[r2SCAN+U] Sr5FeMo4O15 in P1, #1: slope of E_g versus pressure = -11.1 meV/GPa, calculated band gap volume deformation potential = 1.88 eV, log-log slope of magnetic moment versus volume = 0.32, K = 169 GPa
[DFT (r2SCAN)] YNi2In2 in P4/nmm: ρλ figure of merit along the worst transport axis = 20.9 ×10⁻¹⁶ Ω m²
[DFT (r2SCAN)] Sc3CuAl3Sn2 in P-62m, #189: B_0 = 86 GPa
[DFT (r2SCAN)] Sr2Rh4SnBi3 in P-4m2, #115: V/N = 23.5 Å³/atom
[r2SCAN+rVV10] Tl3MnNp2Te6 in C2/m: Mn–Te nearest-neighbor distance = 2.94 angstrom, Np–Te nearest-neighbor distance = 3.10 angstrom, Tl–Te nearest-neighbor distance = 3.39 angstrom
[DFT (r2SCAN)] ScAu5 in Cmmm, #65: unscreened free-electron (Drude) plasma energy = 5.64 eV, smallest principal value of unscreened ħω_p = 4.73 eV, energy of the lowest-lying plasmon = 10.65 eV, Q_LSP (−ε′/ε″) at 633 nm = 0.44, solar-weighted absorptance of an optically thick sample = 37 %, visible light transmittance of a 10 nm film = 39 %
[DFT (r2SCAN)] ScMgAuAl in F-43m: Im ε_inter at ħω = 3 eV = 18, Im ε_inter at ħω = 5 eV = 6.5
[r2SCAN+U] Ag3Cd2PuO6 in C2/m, #12: E_hull = 44 meV per atom, crystallographic density D_x = 7.73 g/cm³
[DFT (r2SCAN)] NiRuRh2 in P4/mmm, #123: B_0 = 268 GPa
[DFT (r2SCAN)] Nb4Sn2C in Pbam, #55: V/N = 17.8 Å³/atom
[DFT (r2SCAN)] Ca2MnPd9 in P4/mmm: magnetization M = 0.43 μ_B/atom
[DFT (r2SCAN)] Zr2Ti2In in I4/mmm, #139: Zr-site V_zz = -0.83 ×10²¹ V/m², quadrupole asymmetry parameter for zirconium = 0.00, Zr quadrupolar coupling constant C_Q (absolute value) = 3.52 MHz, max. NQR freq. (Zr) = 1.06 MHz, Ti-site V_zz = -0.14 ×10²¹ V/m², quadrupole asymmetry parameter for titanium = 0.00
[DFT (r2SCAN)] Ti4Mo3Rh in Pmmm, #47: Ti–Rh nearest-neighbor distance = 2.68 angstrom, Ti–Mo nearest-neighbor distance = 2.69 angstrom
[DFT (r2SCAN)] Ru2ZnSi in Fm-3m, #225: unscreened free-electron (Drude) plasma energy = 6.99 eV, energy of the lowest-lying plasmon = 2.04 eV, width of the transparency window above the plasmon = 0.00 eV, Q_LSP (−ε′/ε″) at 633 nm = 0.53, solar-weighted absorptance of an optically thick sample = 33 %, visible light transmittance of a 10 nm film = 52 %
[r2SCAN+U+rVV10] NiTa2F12 in P-1, #2: E_hull = 0.0 meV per atom, crystallographic density D_x = 5.55 g/cm³, formation energy with SOC = -3.255 eV/atom
[r2SCAN+U] SrLaMnSbO6 in Pc: Sb–O nearest-neighbor distance = 1.99 angstrom, Mn–O nearest-neighbor distance = 2.16 angstrom, La–O nearest-neighbor distance = 2.42 angstrom, Sr–O nearest-neighbor distance = 2.49 angstrom
[r2SCAN+U] Ba2Mn(BO3)2 in C2/m, #12: electron effective mass m_n* (density of states) = 1.0 m₀, 300 K effective density of conduction-band states N_C = 2.7e+19 per cm³, ΔE to next CB (same spin) = 0.04 eV, hole effective mass m_h* = 20 m₀, valence-band density-of-states effective mass = 13 m₀, effective DOS N_v (T = 300 K) = 1.2e+21 per cm³
[DFT (r2SCAN)] Cu3TiS4 in P-43m, #215: magnetization M = 0.10 μ_B/atom
[DFT (r2SCAN)] Mg2Ag3Ga in P2/m: Bader volume averaged over Mg sites = 6.2 Å^3, Bader volume averaged over Ag sites = 25.2 Å^3, Bader volume averaged over Ga sites = 16.9 Å^3
[DFT (r2SCAN)] CoNi2Zn in Pmmm, #47: 450 nm reflectance = 59 %, 550 nm reflectance = 62 %, 633 nm reflectance = 68 %, 650 nm reflectance = 69 %
[DFT (r2SCAN)] Ca3RhPd in Fmmm, #69: hyperbolic window width = 0.00 eV, average imaginary part of the interband relative permittivity (800–2500 nm) = 19
[DFT (r2SCAN)] Sr4Hf3SnO12 in P-1: Pugh's ratio B/G = 1.77, compressional wave velocity = 6.31 km s⁻¹, sound velocity v_T (shear mode) = 3.58 km s⁻¹, mean acoustic wave velocity = 3.98 km s⁻¹, Debye temp. = 497 K, minimal lattice thermal conductivity (k_min) = 1.3 W m⁻¹ K⁻¹
[DFT (r2SCAN)] Y4MgAg2Au in R-3m, #166: 450 nm reflectance = 43 %, 550 nm reflectance = 46 %, 633 nm reflectance = 49 %, 650 nm reflectance = 50 %
[hybrid DFT (HSE06)] NiUS3 in Pnma, #62: calculated E_gap = 1.16 eV
[r2SCAN+U shifted to the HSE06 gap] NaSrFeF6 in P212121: long-wavelength refractive index = 1.45, ε_inf = 2.10, 589 nm refractive index = 1.46, optical anisotropy Δn in the long-wavelength limit = 0.004, birefringence at 589 nm = 0.004, Abbe number = 60
[DFT (r2SCAN)] MgPdZnIn in Pmmm, #47: V/N = 17.1 Å³/atom
[r2SCAN+rVV10] C12H16N2O4S2 in P21, #4: H–N nearest-neighbor distance = 1.02 angstrom, H–O nearest-neighbor distance = 1.03 angstrom, C–H nearest-neighbor distance = 1.08 angstrom, C–O nearest-neighbor distance = 1.22 angstrom, C–N nearest-neighbor distance = 1.32 angstrom, NN C–C separation = 1.39 angstrom
[r2SCAN+rVV10 shifted to the HSE06 gap] SnCl4·3H2O in P21/c: long-wavelength refractive index = 1.69, ε_inf = 2.86, 589 nm refractive index = 1.72, optical anisotropy Δn in the long-wavelength limit = 0.043, birefringence at 589 nm = 0.044, Abbe number = 39
[DFT (r2SCAN)] La14AlBi in P4/mmm, #123: elastic stiffness C11 = 61.8 GPa, elastic stiffness C12 = 4.6 GPa, elastic stiffness C13 = 20.8 GPa, elastic stiffness C33 = 53.1 GPa, elastic stiffness C44 = 27.3 GPa, elastic stiffness C66 = 11.7 GPa
[DFT (r2SCAN)] Hf6VRh5 in Pmmn, #59: orbital-resolved DOS at E_F for Hf 5d (eV⁻¹ per Hf atom) = 0.47, orbital-resolved DOS at E_F for V 3d (eV⁻¹ per V atom) = 0.42, orbital-resolved DOS at E_F for Rh 4d (eV⁻¹ per Rh atom) = 0.30
[DFT (r2SCAN)] Mg2Pd2CuZn5 in P4/mbm: ω_p = 5.56 eV, √⟨v_F²⟩ = 7.78 ×10⁵ m/s, resistivity–mean free path product (ρλ) = 13.6 ×10⁻¹⁶ Ω m², minimum plasma energy ħω_p = 5.36 eV, ħω_p (max) = 5.94 eV, best-axis ρλ = 12.6 ×10⁻¹⁶ Ω m²
[r2SCAN+rVV10] Na3InCl6 in P-31c: elastic stiffness C11 = 33.8 GPa, elastic stiffness C12 = 18.8 GPa, elastic stiffness C13 = 16.2 GPa, elastic stiffness C33 = 37.1 GPa, elastic stiffness C44 = 10.3 GPa, elastic stiffness C15 = 0.8 GPa